Q: What does DFT (r2SCAN) give for the (0 1 0) face of Hf7Pd35Te12 (Cmmm)?
A: The adsorption energy of the undissociated H2S molecule with the r²SCAN meta-GGA is -0.10 eV.

Q: What does DFT (r2SCAN) give for the (0 0 1) face of Pd3AsS5 (P212121)?
A: The adsorption energy of the undissociated H2S molecule with the r²SCAN meta-GGA is -0.18 eV.

Q: What does DFT (r2SCAN) give for the (0 0 1) face of Mg5RhPd5Pb (P4/mmm)?
A: The adsorption energy of the undissociated H2S molecule with the r²SCAN meta-GGA is -0.16 eV.

Task: estimate the DFT (r2SCAN) result for the (0 1 0) face of Pd3As4P2 (Pca21).
Answer: adsorption energy of the undissociated H2S molecule with the r²SCAN meta-GGA -0.16 eV

Task: estimate the DFT (r2SCAN) result for the (11-21) face of epsilon-trinickel nitride.
Answer: adsorption energy of the undissociated H2S molecule with the r²SCAN meta-GGA -1.20 eV

Task: estimate the DFT (r2SCAN) result for the (0 0 1) face of Pd30Rh6Te23 (P1).
Answer: adsorption energy of the undissociated H2S molecule with the r²SCAN meta-GGA -0.89 eV

Q: What does DFT (r2SCAN) give for the (1 0 0) face of pyrite-type palladium diarsenide?
A: The adsorption energy of the undissociated H2S molecule with the r²SCAN meta-GGA is -0.41 eV.

Task: estimate the DFT (r2SCAN) result for the (0 0 1) face of MgPd5Te (P4/mmm).
Answer: adsorption energy of the undissociated H2S molecule with the r²SCAN meta-GGA -0.32 eV

Task: estimate the DFT (r2SCAN) result for the (0001) surface of Pd3SiTe5 (P31m).
Answer: adsorption energy of the undissociated H2S molecule with the r²SCAN meta-GGA -0.42 eV

Task: estimate the DFT (r2SCAN) result for the (001) surface of Mg5RhPd5Bi (Pmmm).
Answer: adsorption energy of the undissociated H2S molecule with the r²SCAN meta-GGA -0.23 eV

Q: What does DFT (r2SCAN) give for the (110) surface of Pd2MnSn (Fm-3m)?
A: The adsorption energy of the undissociated H2S molecule with the r²SCAN meta-GGA is -0.49 eV.

Q: What does DFT (r2SCAN) give for the (0001) face of CoNi3 (P63/mmc)?
A: The adsorption energy of the undissociated H2S molecule with the r²SCAN meta-GGA is -0.54 eV.

Task: estimate the DFT (r2SCAN) result for the (1 0 0) face of RhPd2As6 (P21/c).
Answer: adsorption energy of the undissociated H2S molecule with the r²SCAN meta-GGA -0.38 eV

Q: What does DFT (r2SCAN) give for the (001) surface of Nb3Pd7Te2 (Immm)?
A: The adsorption energy of the undissociated H2S molecule with the r²SCAN meta-GGA is -0.10 eV.

Task: estimate the DFT (r2SCAN) result for the (100) surface of CoNiSn3 (Pnma).
Answer: adsorption energy of the undissociated H2S molecule with the r²SCAN meta-GGA -0.16 eV

Task: estimate the DFT (r2SCAN) result for the (0 0 1) face of Hf5Pd25Te8 (I4/m).
Answer: adsorption energy of the undissociated H2S molecule with the r²SCAN meta-GGA -0.18 eV

Task: estimate the DFT (r2SCAN) result for the (1 1 1) face of Co3Ni (Pm-3m).
Answer: adsorption energy of the undissociated H2S molecule with the r²SCAN meta-GGA -0.51 eV

Q: What does DFT (r2SCAN) give for the (0 0 1) face of NiPb (P4/nmm)?
A: The adsorption energy of the undissociated H2S molecule with the r²SCAN meta-GGA is -0.09 eV.

Q: What does DFT (r2SCAN) give for the (1 1 1) face of L12 Pt3Pb (Pm-3m)?
A: The adsorption energy of the undissociated H2S molecule with the r²SCAN meta-GGA is -0.54 eV.